According to hybrid DFT (HSE06), Ba2AlNbO6 (Fm-3m) has a volume per atom of 12.6 Å³ per atom.

According to DFT (r2SCAN), a (103) slab of BaPdPtIn<sub>2</sub> (#129) has a γ<sub>surf</sub> of 0.77 J m-2.

According to r2SCAN+rVV10, half-Heusler ThPtSn has a volume per atom of 25.9 Å³ per atom.

According to a learned potential, on a structure that the potential relaxed and DFT didn't, Tc<sub>3</sub>Pd<sub>5</sub> (#194) has a MLIP-relaxed volume (no DFT relaxation) of 14.33 Å³ per atom, a MLFF formation energy E<sub>form</sub> of the MLFF-optimised structure without DFT re-optimisation of 0.108 eV/atom and a ML-potential decomposition energy (negative if stable, structure relaxed by the potential and not by DFT) of 191 meV/atom.

At the hybrid DFT (HSE06) level, germanium dioxide (#122) shows a formation energy of -1.56 eV/atom. As measured, GeO2 (phase not stated) has a formation enthalpy of -580 kJ/mol (298 K).

According to DFT (r2SCAN), a (101) slab of ZnGaAl<sub>2</sub>SiN<sub>5</sub> (#4) has a γ<sub>surf</sub> of 2.15 J m-2.

According to r2SCAN+U, Ac<sub>4</sub>FeAl<sub>3</sub>O<sub>12</sub> (#166) has a G of 125 GPa and an elastic modulus of 310 GPa.

According to r2SCAN+rVV10, a (0001) slab of KNi<sub>3</sub>Si<sub>6</sub> (#164) (no spin) has a γ<sub>surf</sub> of 0.67 J m-2.

According to r2SCANh, Ca<sub>16</sub>AuTi<sub>15</sub>O<sub>48</sub> (#2) (remark: the magnetic order is undecided) has a maximum on-site magnetic moment of 0.38 μ_B and a volume magnetization μ<sub>0M</sub> of 0.01 T.

At the r2SCAN+U level, gallium vanadate (#63) shows a volume per atom of 11.5 Å³ per atom.

At the DFT (r2SCAN) level, Co3NaO6 (Cmcm) shows a G of 40 GPa and an elastic modulus of 103 GPa.

According to DFT (r2SCAN), ordered CdSe<sub>0.25</sub>S<sub>0.75</sub> (#31) has a formation energy of -0.80 eV/atom.

At the DFT (r2SCAN) level, NbRh5Se (P4/mmm) shows a G of 105 GPa and an elastic modulus of 270 GPa.

At the DFT (r2SCAN) level, CaNi<sub>7</sub>Pt<sub>48</sub>Zn<sub>7</sub>Sn (#216) shows a density of 18.19 g/cc, an energy relative to competing phases of 34 meV/atom, a crystal binding energy relative to isolated atoms of 5.27 eV/atom and a Fermi-level density of states of 0.92 per eV per atom.

According to DFT (r2SCAN), ordered TiFe<sub>2</sub>Sn<sub>0.5</sub>Si<sub>0.5</sub> (#123) has a volume per atom of 12.3 Å³ per atom.

According to DFT (r2SCAN), a (010) slab of Si<sub>3</sub>O<sub>6</sub>S (#1) (remark: may be polar) has a γ<sub>surf</sub> of 1.51 J m-2.

According to DFT-PBEsol, a (001) slab of CaYNiGa<sub>3</sub> (#115) (no spin) has a γ<sub>surf</sub> of 0.52 J m-2.

At the DFT (r2SCAN) level, Au<sub>4</sub>Ti<sub>11</sub>N<sub>8</sub> (#166) shows a density of 8.68 g/cc, an energy relative to competing phases of 36 meV/atom, a crystal binding energy relative to isolated atoms of 5.97 eV/atom and a Fermi-level density of states of 0.53 per eV per atom.

At the r2SCANh level, In15Ga16Sn2P31 (R3m) (no spin) shows a volume per atom of 23.2 Å³ per atom.

According to DFT (r2SCAN), LaMg2Si2 (P4/mmm) has a formation energy of -0.53 eV/atom.

At the DFT (r2SCAN) level, La<sub>3</sub>SbO<sub>7</sub> (#63) shows a density of 6.53 g/cc, an energy relative to competing phases of -77 meV/atom and a crystal binding energy relative to isolated atoms of 6.27 eV/atom.

According to r2SCANh, RaCa<sub>7</sub>W<sub>7</sub>MoO<sub>32</sub> (#1) has a formation energy of -2.81 eV/atom.

According to DFT (r2SCAN), lithium gallium nitride (#206) has a total magnetic moment per atom of 0.00 μB per atom.

According to DFT (r2SCAN), La2O3 (P63mc) (no spin) has a formation energy of -3.55 eV/atom. Experiment gives La2O3 (P-3m1) a formation enthalpy of -447.3 kcal/mol.